First-principles data

Within DFT (r2SCAN), Li$_{2}$CeBiSe$_{4}$ [P2/m] is found to have a volume of 25 Å³/atom.